Simulation summary

At the GGA-PBE level, the (110) surface plane of ZrGeTe4 in Cmc21 (7.7 Å thick film) shows a surface energy of 0.49 J/m2.
At the SevenNet-l3i5 (machine-learned potential) level, the (100) surface plane of Co2ZrSi2 in I4/mmm (7.4 Å thick film) shows a surface energy of 2.15 J/m2.
According to PET-OMat-S (machine-learned potential), the (001) surface plane of TiN (4.2 Å thick film) has a surface energy of 1.21 J/m2.
According to GGA-PBE, the (001) surface of PdNiGe in P4/nmm (6.2 Å film) (remark: doubtful: it includes the strain energy of another functional's geometry) has a surface energy of 0.99 J/m2.
At the GGA-PBEsol level, the (010) surface of Li2ScBiS4 in C2/m (5.7 Å film) shows a surface energy of 0.89 J/m2.
According to GGA-PBE, the (110) surface plane of rock-salt BaTe (10.0 Å thick film) has a surface energy of 0.48 J/m2.
At the PET-MAD-S 1.6 (machine-learned potential) level, the (110) surface plane of tetragonal MoB (5.5 Å thick film) shows a surface energy of 2.84 J/m2.
According to PET-OMat-S (machine-learned potential), the (0001) surface plane of Nb2WMo2 in R-3m (9.2 Å thick film) has a surface energy of 3.14 J/m2.
At the SevenNet-0 (machine-learned potential) level, the (0001) surface plane of omega-phase Zr (11.4 Å thick film) shows a surface energy of 1.57 J/m2. In the lab, Zr (α (hcp), P63/mmc) shows a mean surface energy of 1.9 J/m².
At the CHGNet 0.3.0 (machine-learned potential) level, the (010) surface plane of Ga4AlPAs4 in Cm (7.9 Å thick film) shows a surface energy of 0.30 J/m2.
According to PBE+D3, the (11-20) surface of MgCdZn3Se5 in R3m (8.2 Å film) has a surface energy of 0.54 J/m2.
According to GGA-PBEsol, the (111) surface plane of CaF2-type NiSi2 (9.4 Å thick film) (remark: doubtful: it includes the strain energy of another functional's geometry) has a surface energy of 1.21 J/m2.
According to GGA-PBEsol, the (100) surface plane of BeZnSnGeP4 in I-4 (5.4 Å thick film) has a surface energy of 0.96 J/m2.
At the GGA-PBEsol level, the (001) surface of rutile GeO2 in P42/mnm (8.7 Å film) (remark: doubtful: it includes the strain energy of another functional's geometry) shows a surface energy of 2.20 J/m2.
According to GGA-PBEsol, the (010) surface plane of FeNiB2 in Pmn21 (20.8 Å thick film) (remark: doubtful: it includes the strain energy of another functional's geometry) has a surface energy of 2.81 J/m2.
According to MACE-MPA-0 (machine-learned potential), the (100) surface plane of MoGeSi in I4mm (11.4 Å thick film) has a surface energy of 2.09 J/m2.